Crystal	Space group	Method	Result	experiment
GaClF2	No. 90	HSE06+D3	calculated direct gap Eg^dir 3.97 eV; crystallographic density Dx 3.38 g cm⁻³	-
Al2GeS4	No. 157	HSE06+D3	calculated direct gap Eg^dir 1.93 eV; calculated electronic band gap Eg with SOC included 1.83 eV; crystallographic density Dx 2.90 g cm⁻³; signed distance to the hull of all other phases (positive above) 130 meV/atom	-
Ra2Nb2O7	Cmc21	DFT-HSE06	calculated direct gap Eg^dir 4.82 eV	-
CdAl2O4	Pnma	DFT-HSE06	calculated direct gap Eg^dir 4.45 eV; calculated electronic band gap Eg with SOC included 4.44 eV	-
ScV2O4	No. 160	DFT-r2SCAN	calculated direct gap Eg^dir 0.42 eV	-
chalcopyrite CdGeAs2	-	DFT-HSE06	calculated direct gap Eg^dir 0.44 eV	band gap 0.53 eV
Na3InGa2O6	No. 12	DFT-HSE06	calculated direct gap Eg^dir 4.56 eV; calculated electronic band gap Eg with SOC included 4.45 eV	-
HgBeF4	No. 31	DFT-HSE06	calculated direct gap Eg^dir 5.05 eV; calculated electronic band gap Eg with SOC included 4.11 eV	-
W3TeS5	Pnma	DFT-HSE06	calculated direct gap Eg^dir 1.59 eV; calculated electronic band gap Eg with SOC included 1.53 eV	-
BaAgScSe3	No. 63	DFT-HSE06	calculated direct gap Eg^dir 2.01 eV	-
CaYMgNbO6	No. 4	DFT-HSE06	calculated direct gap Eg^dir 5.49 eV; calculated electronic band gap Eg with SOC included 5.42 eV	-
SrCaNCl	No. 160	DFT-HSE06	calculated direct gap Eg^dir 3.14 eV	-
Co4Sc3Cr2V3O16	P21	DFT-HSE06	calculated direct gap Eg^dir 2.80 eV	-
BaW6O12	No. 148	DFT-HSE06	calculated direct gap Eg^dir 3.06 eV	-
Na2GeO3	No. 36	DFT-HSE06	calculated direct gap Eg^dir 5.16 eV; calculated electronic band gap Eg with SOC included 4.92 eV	-
La3ZnAlO7	No. 173	DFT-HSE06	calculated direct gap Eg^dir 4.99 eV	-
Zn3TeO6	R-3	DFT-HSE06	calculated direct gap Eg^dir 3.54 eV	-
Na2LiCuMg2Te4	No. 12	DFT-HSE06	calculated direct gap Eg^dir 2.74 eV; calculated electronic band gap Eg with SOC included 2.49 eV	-
Se2S7	No. 5	DFT-HSE06	calculated direct gap Eg^dir 3.07 eV	-
SrBi2O4	No. 12	r²SCAN+U	calculated direct gap Eg^dir 2.68 eV	-
In2AsP	No. 122	DFT-HSE06	calculated direct gap Eg^dir 0.91 eV	-
Sr3MoO6	No. 14	DFT-HSE06	calculated direct gap Eg^dir 3.75 eV	-
Be3PON3	No. 36	DFT-HSE06	calculated direct gap Eg^dir 7.29 eV	-
Zn7Ge(SH)12F4	C2	DFT-HSE06	calculated direct gap Eg^dir 4.80 eV; calculated electronic band gap Eg with SOC included 4.62 eV	-